GaAl$_{4}$P$_{2}$As$_{3}$ [Cm, no. 8] | WC (remark: doubtful: it includes the strain energy of another functional's geometry) | energy of mixing from Al5P2As3 and Ga5P2As3 in the Imm2 structure -0.55 meV/atom